DFT results

compound; space group; case; method; remark; ²⁷Al CQ [MHz]; spin-up minus spin-down electron count in the atom's Voronoi cell [electrons]
wurtzite AlN; P63mc; C on N's site next to Zn on Al's site, charge -1, spin 1/2, about C3v symmetry, nucleus: Al with 3 N at 1.89 to 1.92 Å and 1 C at 1.91 Å, 1.91 Å from the atom with the most spin, mean of 3 alike; DD-PBE0 on HSE06 geometries; -; -7.97; 0.010
corundum (Al2O3); -; Cl_O-Ga_Al associate, charge 0, spin 1/2, about C1 symmetry, nucleus: Al with 5 O at 1.78 to 2.00 Å and 1 Cl at 2.13 Å, 4.18 Å from the atom with the most spin; DD-PBE0 on HSE06 geometries; this charge is never the stable one; -4.72; 0.005